DFT results

With r²SCAN+D3(BJ), we obtain for tetragonal MgAl2Se4 in #111 (remark: doubtful) a hole conductivity effective mass (directional harmonic mean) of 0.859 m_e.